DFT results

At the r2SCAN+rVV10 with HSE06 band edges level, trigonal MgCl2(0001) on top of tetragonal NiF2(100) shows a VBO (MgCl2 − NiF2) of 0.289 eV and a CBO (MgCl2 − NiF2) of 1.30 eV. According to r2SCAN+rVV10 with HSE06 band edges, I-42d CuInS2(110) on Pnma YScO3(100) has a VBO (CuInS2 − YScO3) of 2.61 eV and a CBO (CuInS2 − YScO3) of -2.51 eV.